DFT results

We ran revTPSS on the (001) surface of rock-salt LiCl (Fm-3m) (5.1 Å film) and found that its ionization energy is 7.2 eV.

When a (100)-oriented Cs2PdI6 surface (I4/mmm) (9.2 Å film) is calculated with r²SCAN, the specific surface energy is 0.1 J m⁻².